## BaNiSnSb in #63
r²SCAN results
remark: without LO-TO splitting
highest zone-center phonon frequency: 202 cm⁻¹

## AgCuZnSiS₄ in #82
SOGGA11 results
lowest optical phonon at the zone centre (negative if imaginary): 18.67 cm⁻¹

## BeZn₂STeSe in #5
GGA-PBEsol results
theoretical band gap: 1.58 eV

## Al₂PBi in #122
GGA-PBEsol results
bulk modulus: 62 GPa

## V₅Pd in #65, [001] axis strained uniaxially by -0.75%
HSE results
density of states within about 0.2 eV of the Fermi level: 0.592 states/eV per atom

## ScWO₄ in #65
TM results
formation energy: -2.63 eV per atom

## Ag₂AuCu₂ in #8
optB88-vdW results
remark: doubtful: it includes the strain energy of another functional's geometry
energy of mixing from Au3Cu2 and Ag3Cu2 in the C2/m structure: -22.55 meV/atom

## Be₃SnS₂Te₂ in #156, P = 6 GPa
vdW-DF3-opt2 results
density of states within about 0.2 eV of the Fermi level: 0.202 states/eV per atom

## WCu₂Al in #99
GGA-PBEsol results
volume: 13.1 Å³ per atom

## open-framework Si (Si24) in Cmcm, +1% biaxial strain in the (010) plane, other dimensions held
SevenNet-0 (machine-learned potential) results
lowest optical phonon at the zone centre (negative if imaginary): 55.09 cm⁻¹

## CoCuPd₈ in #65, P = 9 GPa
SevenNet-0 (machine-learned potential) results
lowest optical phonon at the zone centre (negative if imaginary): 87.33 cm⁻¹

## V₂Ru₃Zn in #123
r²SCAN results
formation energy: -0.37 eV per atom

## In₂GaAl₂N₅ in #160
r2SCAN+D3(BJ)-ATM results
mean electron effective mass: 0.16 electron masses

## Hg₂ZnSe₃ in #156, P = 4 GPa
SOGGA results
theoretical band gap: 0.00 eV

## VW in Pm-3m, 1 + 1 superlattice
r²SCAN results
density: 13.52 g/cm³
mean distance to the nearest neighbour: 2.655 Å
lattice constant a: 3.066 Å
mean distance from W to its 8 nearest neighbours: 2.655 Å
mean distance from V to its 8 nearest neighbours: 2.655 Å

## PbZn3SSe3 in Pmm2
vdW-DF3-opt2 results
volume: 25.3 Å³ per atom